* amorphous Ti42C17N41 with one added B atom, largest interstitial voids as initial sites, relaxed, arithmetic mean over sites: PBEsol on r2SCAN geometries (remark: not checked against measurements; a learned potential made the glass) solution energy referenced to bulk B -0.33 eV
* gaseous ScCl3(py), name: trichloro(pyridine)scandium: ωB97M-V without VV10//ωB97X-D3(BJ) permanent electric dipole moment 8.58 D
* zinc monoxide, Mo_Zn, charge +3, spin 1/2, about Cs symmetry, nucleus: Mo with 5 O at 1.79 to 2.16 Å, part of the defect and with the most spin: HSE06 (remark: not checked against measurements) molybdenum-95 NQCC -5.69 MHz, asymmetry parameter of the electric-field-gradient (EFG) tensor 0.40
* aluminium nitride, V_Al–Ge_Al center, charge +1, spin 3/2, about Cs symmetry, nucleus: N with 3 Al at 1.88 Å, 3.48 Å from the atom with the most spin: r2SCAN on HSE06 geometries (remark: in a test radical the isotropic part was over 25% off the all-electron value) isotropic ¹⁴N hfcc 16.0 MHz, nitrogen-14 anisotropic hyperfine parameter (A∥ − a)/2 11.9 MHz